Calculated properties

## orthorhombic CTe2 (space group Cmce), pressurized to 3 GPa
rVV10 results
wavenumber of the lowest-lying optical phonon at the Brillouin zone centre (negative if imaginary): 46.47 cm^-1

## tetragonal C5Si3Ti2 (space group I-4m2)
MACE-MPA-0 (machine-learned potential) results
wavenumber of the lowest-lying optical phonon at the Brillouin zone centre (negative if imaginary): 107.3 cm^-1

## cubic Ga2OTi6 (space group Fm-3m)
GGA-PBEsol results
wavenumber of the lowest-lying optical phonon at the Brillouin zone centre (negative if imaginary): 153.7 cm^-1

## monoclinic C5H6O2 (space group P21/c), pressurized to 4.5 GPa
r2SCAN+D3(BJ) results
wavenumber of the lowest-lying optical phonon at the Brillouin zone centre (negative if imaginary): 67.98 cm^-1

## orthorhombic Cu2Pt3Ti (space group Cmmm)
HSE results
wavenumber of the lowest-lying optical phonon at the Brillouin zone centre (negative if imaginary): 88.18 cm^-1

## thiourea (CH4N2S) (space group Pnma), at 4.5 GPa
LDA results
wavenumber of the lowest-lying optical phonon at the Brillouin zone centre (negative if imaginary): 75.08 cm^-1

## monoclinic As2Be4NaP (space group C2/m)
SevenNet-0 (machine-learned potential) results
wavenumber of the lowest-lying optical phonon at the Brillouin zone centre (negative if imaginary): 63.85 cm^-1

## cubic As6Cu4N12O (space group I-43m)
MACE-MPA-0 (machine-learned potential) results
wavenumber of the lowest-lying optical phonon at the Brillouin zone centre (negative if imaginary): 60.70 cm^-1

## tetragonal AuBaMg (space group P4/nmm)
GGA-PBEsol results
wavenumber of the lowest-lying optical phonon at the Brillouin zone centre (negative if imaginary): 48.82 cm^-1

## cubic Cl6GaW (space group F-43m)
GGA-PBEsol results
wavenumber of the lowest-lying optical phonon at the Brillouin zone centre (negative if imaginary): -57.48 cm^-1

## C12H20CoN2O12 (space group C2/m), at 0.5 GPa
rVV10 results
wavenumber of the lowest-lying optical phonon at the Brillouin zone centre (negative if imaginary): -443.1 cm^-1

## hexagonal AgAuCs2Te2 (space group P-6m2)
r²SCAN results
wavenumber of the lowest-lying optical phonon at the Brillouin zone centre (negative if imaginary): 30.83 cm^-1

## hexagonal Al2MgP2 (space group P63/mmc)
PET-OMAD-S (machine-learned potential) results
wavenumber of the lowest-lying optical phonon at the Brillouin zone centre (negative if imaginary): 49.30 cm^-1

## tetragonal O5Sr2Y2 (space group P4/mmm)
GGA-PBEsol results
wavenumber of the lowest-lying optical phonon at the Brillouin zone centre (negative if imaginary): -108.5 cm^-1
absorption edge at α = 10 μm⁻¹: 4.214 eV
optical reflectance for 589 nm light: 13.61 %
n(589 nm): 2.169
k (589 nm): 0.000
n(193 nm): 1.945

## cubic GaLiNbRh (space group F-43m)
MACE-MPA-0 (machine-learned potential) results
wavenumber of the lowest-lying optical phonon at the Brillouin zone centre (negative if imaginary): 196.3 cm^-1

## Fe5Co2Pt (space group R3m)
EAM (force field) results
wavenumber of the lowest-lying optical phonon at the Brillouin zone centre (negative if imaginary): 114.2 cm^-1

## orthorhombic CoPt3 (space group Cmmm)
LDA results
wavenumber of the lowest-lying optical phonon at the Brillouin zone centre (negative if imaginary): 69.66 cm^-1

## triclinic C11H15CuCl2N2O2 (space group P1)
rVV10 results
remark: doubtful: the cell isn't fully relaxed
wavenumber of the lowest-lying optical phonon at the Brillouin zone centre (negative if imaginary): 36.96 cm^-1

## Sr2NiPtO6 (space group P-3m1)
GGA-PBEsol results
wavenumber of the lowest-lying optical phonon at the Brillouin zone centre (negative if imaginary): 64.78 cm^-1

## tetragonal Ga4MnRu3 (space group P4/mmm)
GGA-PBEsol results
wavenumber of the lowest-lying optical phonon at the Brillouin zone centre (negative if imaginary): 75.69 cm^-1

## cinnabar-type HgSe (space group P3221), pressurized to 2 GPa
PET-MAD-S 1.6+D3(BJ) (machine-learned potential) results
wavenumber of the lowest-lying optical phonon at the Brillouin zone centre (negative if imaginary): 34.30 cm^-1

## orthorhombic GeNiO3 (space group Cmcm)
CHGNet 0.3.0 (machine-learned potential) results
wavenumber of the lowest-lying optical phonon at the Brillouin zone centre (negative if imaginary): 59.55 cm^-1

## cubic F6K2Pd (space group Fm-3m)
GGA-PBEsol results
wavenumber of the lowest-lying optical phonon at the Brillouin zone centre (negative if imaginary): 17.08 cm^-1
average high-frequency dielectric constant: 2.368
directionally averaged long-wavelength refractive index: 1.539
n_e − n_o: 0.000

## rhombohedral CuK4P2 (space group R-3m)
PET-OMat-S (machine-learned potential) results
wavenumber of the lowest-lying optical phonon at the Brillouin zone centre (negative if imaginary): 57.92 cm^-1

## cubic MgPo4Zn3 (space group P-43m)
PET-MAD-S 1.6+D3(BJ) (machine-learned potential) results
wavenumber of the lowest-lying optical phonon at the Brillouin zone centre (negative if imaginary): 41.87 cm^-1

## monoclinic Al6Nb (space group C2/m)
r²SCAN results
wavenumber of the lowest-lying optical phonon at the Brillouin zone centre (negative if imaginary): 123.8 cm^-1

## cubic LaLi2O6Ru (space group Fm-3m)
MACE-MPA-0 (machine-learned potential) results
wavenumber of the lowest-lying optical phonon at the Brillouin zone centre (negative if imaginary): -278.2 cm^-1

## cubic Cr6InP (space group Pm-3)
HSEsol results
wavenumber of the lowest-lying optical phonon at the Brillouin zone centre (negative if imaginary): 160.3 cm^-1

## monoclinic Al2O7Si2 (space group P21/m)
SevenNet-0 (machine-learned potential) results
wavenumber of the lowest-lying optical phonon at the Brillouin zone centre (negative if imaginary): 133.2 cm^-1

## trigonal C2Cr3Hf2Ti (space group P3m1)
PET-OMat-S (machine-learned potential) results
wavenumber of the lowest-lying optical phonon at the Brillouin zone centre (negative if imaginary): 16.36 cm^-1

## Sr4PBr5 (space group C2/m)
GGA-PBEsol results
wavenumber of the lowest-lying optical phonon at the Brillouin zone centre (negative if imaginary): 28.94 cm^-1

## trigonal Br6Li2Sn (space group P-31m)
rev-vdW-DF2 results
wavenumber of the lowest-lying optical phonon at the Brillouin zone centre (negative if imaginary): 60.31 cm^-1